DFT results

Calculations on MgZnTe₂ (R3m) with MS2 yield a calculated VBM–CBM gap of 1.67 eV.
Calculations on a (110)-oriented surface of coloradoite (mercury telluride) (4.7 Å thick layer) with HSEsol yield a conduction band minimum below the vacuum level of 3.69 eV. As measured, HgTe (F-43m) has an electron affinity of 5.5 eV.
Calculations on the V_{W}⁰ defect (site 2 of 2) in TaW₂MoSe₈ (Pmm2) (24-atom supercell) with GGA-PBE yield a DOS near E_F (about ±0.4 eV) of 0.604 states/eV per atom.
With WC, we obtain for the V_{Hg}⁰ defect in CdHgTe₂ (R3m) (28-atom supercell) (remark: doubtful: the moment doesn't fit the electron count, so bands are partly filled on this k-mesh) a total spin magnetic moment of the cell of 0.577 μ_B and a largest on-site spin moment of 0.073 μ_B.